DFT results

| crystal | symmetry | system | method | result |
|---|---|---|---|---|
| rhodium arsenide (Rh5As2) | Cmcm, no. 63 | - | r²SCAN+rVV10 | volume 15.0 Å³ per atom |
| Ba6IrNi3O18Sc2 | R-3m, no. 166 | - | HSE06 | calculated band gap 1.93 eV |
| lanthanum cobalt palladium silicide (La3Co2Pd18Si6) | Immm, no. 71 | (001) slab | r2SCAN | surface energy 1.60 J/m² |
| cadmium iron telluride (CdFe2Te4) | I-42m, no. 121 | - | r2SCAN | calculated band gap 0.45 eV |
| manganese beryllium boride (Mn5BeB2) | I4/mcm, no. 140 | (112) slab | r2SCAN | surface energy 2.60 J/m² |
| Li3Mg2OsO6 | Fddd | - | HSE06 | calculated least direct gap 2.88 eV; density 5.46 g/cm³; energy above competing phases -20 meV/atom |
| TmB18C3 | C2/c | - | r2SCAN | energy of formation -0.27 eV per atom |
| CrH3HfMn2SiTa | Cm, no. 8 | - | r2SCAN | bulk modulus 140 GPa |
| titanium ruthenium germanide (Ti4RuGe) | Pm, no. 6 | - | r2SCAN | density 6.25 g/cm³; energy above competing phases 182 meV/atom; cohesive energy 5.26 eV/atom; states at Fermi level 0.92 per eV per atom |
| copper mercury tin selenide (Cu2Hg2SnSe5) | C2, no. 5 | - | r²SCAN+rVV10 | density 6.87 g/cm³; energy above competing phases 17 meV/atom; cohesive energy 2.97 eV/atom; states at Fermi level 0.01 per eV per atom |
| Ga2Ge3N4 | R-3m | - | r2SCAN | density 5.64 g/cm³; energy above competing phases 219 meV/atom; cohesive energy 4.19 eV/atom; states at Fermi level 0.09 per eV per atom |
| beryllium molybdenum oxide (BeMo2O4) | Ima2, no. 46 | - | r²SCAN+U | net moment 0.00 μB per atom |
| Cr2O12Si5 | Cmmm, no. 65 | - | r²SCAN+U | net moment 0.00 μB per atom |
| GaGeBi2 | R-3m | - | r²SCAN+rVV10 | density 7.66 g/cm³; energy above competing phases 100 meV/atom; cohesive energy 2.95 eV/atom; states at Fermi level 0.21 per eV per atom |
| niobium germanide (Nb3Ge5) | P-421m, no. 113 | - | r2SCAN | energy of formation -0.31 eV per atom |
| intermetallic BaSr2Pb2Sn4 | C2/m, no. 12 | - | r²SCAN+rVV10 | energy of formation -0.61 eV per atom |